First-principles data

| Crystal | Symmetry | Case | Method | Remark | Result |
|---|---|---|---|---|---|
| Ti₃Si₄C₇ | R3m, #160 | - | SG4 | doubtful: it includes the strain energy of another functional's geometry | ΔH_f -0.1 eV atom⁻¹ |
| GaAlFe₃Re₃ | Fmmm, #69 | - | PET-OMat-S (machine-learned potential) | - | ΔH_f 0.1 eV atom⁻¹ |
| Al₈Au₄CaSi | P4mm, #99 | Ag on the Au site (Ag_Au) (site 4 of 4), substituted fraction x = 1/8 | r2SCAN | - | lattice parameter along the a axis 4.217 angstrom; unit-cell parameter c 14.61 angstrom; mean distance between the dopant and its 5 nearest neighbours 2.600 angstrom; change in cell volume per atom 0.290 % |
| TiCoInS₃ | P2₁/m, #11 | - | r2SCAN | - | lattice parameter along the a axis 8.200 angstrom; b 3.497 angstrom; unit-cell parameter c 9.132 angstrom |
| CoPTe | P2₁/c, #14 | (100)-oriented surface, thickness t = 11.5 Å | BLYP | - | calculated energy band gap 0.0 eV |
| Bi₃AgO₄Br₂ | Amm2, #38 | Pb on the Bi site (Pb_Bi) (site 2 of 3), substituted fraction x = 1/9 | r²SCAN+rVV10 | - | total spin magnetic moment of the cell 1 μB; largest atomic spin magnetic moment 0.425 μB |
| ordered Sn₀.₃₇₅Ge₀.₆₂₅ | P-4m2, #115 | Al on the Ge site (Al_Ge) (next to 2 Ge and 2 Sn), substituted fraction x = 1/20 | LDA | - | density of states N(E) averaged over approximately E_F ± 0.4 eV 0.137 states/eV per atom |
| Zr₂HfN | Cmc2₁, #36 | (100)-oriented surface, thickness t = 8.0 Å | PBEsol | - | WF 3.1 eV |
| InZn₃Au₄ | P4/mmm, #123 | neutral vacant Au site (Va_Au), supercell size: 32 atoms, reference: pure elements | r2SCAN | - | energy of formation 0.2 eV |
| CsSrSbBr6 | P312 | (11-20) surface, 3.8 Å film | r2SCAN | doubtful: the cells may differ in a second way, such as a distortion that only some of them made, so their differences needn't come from the stated change | EA 4.0 eV |
| L12 TaCo3 | Pm-3m | Hf substituting for Ta, 1 in 8 | PET-OMat-S (machine-learned potential) | - | substitution energy 0.0 eV |
| W₃S₂Te₄ | P-6m2, #187 | - | MS-PBEl | - | calculated energy band gap 0.0 eV |
| Co2Ni2Cu | P-3m1 | (10-10) surface, 8.5 Å film | r2SCAN | doubtful: it includes the strain energy of another functional's geometry | surface energy γ 2.6 J m-2 |
| SnPb₃Se₄ | P4/mmm, #123 | (110)-oriented surface, thickness t = 9.1 Å | LDA | - | ionisation energy 4.4 eV |
| ordered RbAsS₀.₅Se₁.₅ | P1, #1 | Sn on the As site (Sn_As) (site 1 of 2), substituted fraction x = 1/8 | HSE06 | - | calculated maximum bandgap in the neighbourhood of the Fermi energy 1.091 eV; calculated gap between the highest occupied and lowest unoccupied levels 1.044 eV; total spin magnetic moment of the cell 1 μB; largest atomic spin magnetic moment 0.178 μB |
| elpasolite CuNaRb₂F₆ | - | Au on the Cu site (Au_Cu), substituted fraction x = 1/4 | SevenNet-l3i5 (machine-learned potential) | - | substitution energy 1.8 eV |